Simulation summary

| compound | space group | system | theory | result |
|---|---|---|---|---|
| CaB12Sn | Fm-3m | N substituting for B, 1 in 48 | r2SCAN meta-GGA | substitution energy 1.88 eV |
| Pb2CdSeTe2 | #44 | (010)-oriented surface, 9.3 Å film | HISS+SOC | calculated smallest direct gap 0.830 eV |
| ZrNi2Cu3 | #65 | - | mBEEF | density of states within about 0.4 eV of the Fermi level 0.575 states/eV per atom |
| AgCu7 | Fmmm | Au substituting for Ag, 1 in 4 | r2SCAN meta-GGA | substitution energy -0.53 eV |
| Ba6Au2Al | #69 | (100)-oriented surface, 8.5 Å film | DFT-LDA | calculated band gap 0.00 eV |
| Pd4Ag | #71 | (110)-oriented surface, 9.0 Å film | GGA-PBEsol | work function 5.27 eV |
| CaNi2In2 | C2/m | (110) surface, 11.1 Å film | GGA-PBEsol | surface energy 1.14 J/m2 |
| TiCu2Ni3 | #44 | - | EAM (force field) | highest zone-centre vibration of the computed cell 422.7 cm⁻¹; energy of mixing from TiCu5 and TiNi5 in the F-43m structure 30.45 meV/atom |